Computed values

## rhombohedral CdMgAl$_{3}$GaO$_{8}$ (R3m)
PBEsol results
energy of mixing from CdMgGa4O8 and CdMgAl4O8 in the F-43m structure: 3.498 meV/atom